BeCdGe2P4 (I-4, #82) / phonons at Γ and the response to a field (r2SCAN) / static permittivity, as AMSET was given it 12.1 / polar phonon's effective energy 45 meV
potassium tritelluride (Pnma, #62) / phonons at Γ and the response to a field (r2SCAN+rVV10) / static permittivity, as AMSET was given it 14.5 / polar phonon's effective energy 16 meV
AgAlMg2Se4 (I-42m, #121) / phonons at Γ and the response to a field (r2SCAN+rVV10) / static permittivity, as AMSET was given it 7.3 / polar phonon's effective energy 38 meV
Cl2GeLa2 (P-3m1, #164) / phonons at Γ and the response to a field (r2SCAN+rVV10) / static permittivity, as AMSET was given it 24.1 / polar phonon's effective energy 25 meV